First-principles data

| Formula | Symmetry | Theory | Electron MFP at room temperature from r²SCAN [nm] |
|---|---|---|---|
| CrB-type VB | - | phonons alone in r2SCAN, at 300 K | 14.7 |
| Pt₂BiSb | P6̄m2 | phonons alone in r2SCAN, at 300 K | 6.6 |
| NbVB2 | Amm2 | phonons alone in r2SCAN, at 300 K | 13.2 |
| LaPd2Al3 | P6/mmm | phonons alone in r2SCAN, at 300 K | 9.0 |
| Sr₂Pd₂Cd | Immm | phonons alone in r2SCAN, at 300 K | 14.5 |
| LiPt₂Zn | P4/mmm | phonons alone in r2SCAN, at 300 K | 20.0 |
| CaLa₂SbPo₂ | P3̄m1 | phonons alone in r2SCAN, at 300 K | 10.1 |
| ThSe | Pm3̄m | phonons alone in r2SCAN, at 300 K | 30.7 |
| Nb₃PdAu | I4mm | phonons alone in r2SCAN, at 300 K | 8.0 |
| CaBeAl2Si | I4mm | phonons alone in r2SCAN, at 300 K | 12.5 |
| Pt2Zn | I4/mmm | phonons alone in r2SCAN, at 300 K | 19.5 |
| L12 YPd₃ | Pm3̄m | phonons alone in r2SCAN, at 300 K | 26.4 |
| Pt₄Be₃ | P4/mmm | phonons alone in r2SCAN, at 300 K | 30.2 |
| LiCa2RhN2 | Pmmm | phonons alone in r2SCAN, at 300 K | 29.1 |
| HfAl₆ | Cmmm | phonons alone in r2SCAN, at 300 K | 13.2 |
| YAuSn | P6₃mc | phonons alone in r2SCAN, at 300 K | 44.5 |